Computed values

formula; space group; system; method; remark; valence band maximum below the vacuum level [eV]
BeZnSe2; Pmn21; (010) surface, 7.6 Å film; r²SCAN; -; 5.93
BaScCuSe3; P21/m; (010) slab, film thickness 8.0 Å; HSEsol; -; 5.41
Mg3S2Se; Cc; (010) slab, film thickness 12.2 Å; LDA; -; 6.48
HfSeHBr; -; neutral Se monovacancy in a sheet, 36-atom supercell; r²SCAN; doubtful; 5.24
LaSO; Cmce; (110) slab, film thickness 10.7 Å; r²SCAN; -; 3.81
ZrP2O6F2; P-3m1; two-dimensional structure, 2 monolayers; rVV10; -; 8.09
GaAl4P2Sb3; Cm; (010) slab, film thickness 4.2 Å; r²SCAN; -; 5.52
Fr2TlAlF6; Fm-3m; (110) slab, film thickness 12.9 Å; HSE; -; 7.56
Cu2CrS4; -; Au substituting for Cu in a sheet, 1 of 8 replaced; HSE; -; 5.79
Sn2PtSe6; P-31m; two-dimensional structure, 4 monolayers; r²SCAN+rVV10+SOC; -; 6.05
TlCdCrCl6; P312; (11-20) slab, film thickness 6.5 Å; r²SCAN+rVV10; -; 7.17
In2Al3P2As3; Imm2; (100) slab, film thickness 6.1 Å; GGA-PBEsol; -; 5.09
orthorhombic SiAs2; Pbam; two-dimensional structure, 2 monolayers; HISS; -; 5.78
TiSiC2; R3m; (11-20) slab, film thickness 6.3 Å; HSE; doubtful: the cells may differ in a second way, such as a distortion that only some of them made, so their differences needn't come from the stated change; 4.67
ZrPtSe2Te2; Cm; two-dimensional structure, 1-layer; rev-vdW-DF2; doubtful; 5.01
Ti2NAs; R3m; (11-20) slab, film thickness 4.7 Å; HSE; -; 4.21
Cd5Se3Te2; I-4m2; (100) slab, film thickness 4.4 Å; r²SCAN; -; 5.70
Pb3SSe2; P21/m; (100) slab, film thickness 14.8 Å; r²SCAN; -; 4.92
Al5NP3As; Imm2; (010) surface, 7.5 Å film; r²SCAN; -; 5.39
DySBr; Pmmn; sheet, 1 layer; HSE06+D3(BJ); doubtful: this k-mesh is coarse for a metal; 7.43
antifluorite Rb2O; -; (110) slab, film thickness 19.0 Å; optB86b-vdW; -; 2.44
Ba2SH2; P-3m1; (10-11) slab, film thickness 10.2 Å; GGA-PBEsol; -; 2.83
LaHfSbO6; P312; (11-20) slab, film thickness 10.8 Å; HSE; -; 7.85
Rb2NiBr4Cl2; I4/mmm; (101) slab, film thickness 17.3 Å; SG4; -; 5.67